Simulation summary

Calculations on cubic YSeCl [F4̄3m, no. 216] (constrained to the LaSeCl lattice) with evGW@r2SCAN yield a strong-absorption onset (α = 10 μm⁻¹) of 4.965 eV, a R at 589 nm of 13.87 %, an optical constant n at 589 nm of 2.187, an extinction coefficient κ (λ = 589 nm) of 0.000, an optical constant n at 193 nm of 2.383 and an extinction coefficient κ (λ = 193 nm) of 1.777.
Calculations on tetragonal CaMg₂NSb [P4/mmm, no. 123] with LDA yield a strong-absorption onset (α = 10 μm⁻¹) of 1.178 eV, a R at 589 nm of 38.58 %, an optical constant n at 589 nm of 4.044, an extinction coefficient κ (λ = 589 nm) of 0.947, an optical constant n at 193 nm of 1.256 and an extinction coefficient κ (λ = 193 nm) of 2.121.
With WC, we obtain for tetragonal KBaSb [P4/nmm, no. 129] a strong-absorption onset (α = 10 μm⁻¹) of 1.724 eV, a R at 589 nm of 37.01 %, an optical constant n at 589 nm of 3.637, an extinction coefficient κ (λ = 589 nm) of 1.262, an optical constant n at 193 nm of 0.857 and an extinction coefficient κ (λ = 193 nm) of 1.023.
With LDA, we obtain for SnSe2 [R-3m] a strong-absorption onset (α = 10 μm⁻¹) of 2.004 eV, a R at 589 nm of 35.78 %, an optical constant n at 589 nm of 3.891, an optical constant n at 193 nm of 1.070 and an extinction coefficient κ (λ = 193 nm) of 2.386. Experimentally, SnSe2 (P-3m1) has a refractive index of 2.88 (along c).
With B3LYP, we obtain for cubic CsRbHgTe [F4̄3m, no. 216] a strong-absorption onset (α = 10 μm⁻¹) of 3.000 eV, a R at 589 nm of 19.18 %, an optical constant n at 589 nm of 2.559, an extinction coefficient κ (λ = 589 nm) of 0.000, an optical constant n at 193 nm of 2.203 and an extinction coefficient κ (λ = 193 nm) of 0.702.
With DD-PBE0, we obtain for RbLiO [F-43m] a strong-absorption onset (α = 10 μm⁻¹) of 4.800 eV, a R at 589 nm of 7.197 %, an optical constant n at 589 nm of 1.733, an extinction coefficient κ (λ = 589 nm) of 0.000, an optical constant n at 193 nm of 2.045 and an extinction coefficient κ (λ = 193 nm) of 0.912.
With rMGGAC, we obtain for Ba2AuInO4 [P4/mmm] a strong-absorption onset (α = 10 μm⁻¹) of 3.569 eV, a R at 589 nm of 14.56 %, an optical constant n at 589 nm of 2.234, an extinction coefficient κ (λ = 589 nm) of 0.000, an optical constant n at 193 nm of 1.970 and an extinction coefficient κ (λ = 193 nm) of 0.935.
With LDA, we obtain for cubic SrHfIrAl [F4̄3m, no. 216] a strong-absorption onset (α = 10 μm⁻¹) of 1.230 eV, a R at 589 nm of 62.54 %, an optical constant n at 589 nm of 4.708, an extinction coefficient κ (λ = 589 nm) of 4.206, an optical constant n at 193 nm of 1.204 and an extinction coefficient κ (λ = 193 nm) of 2.130.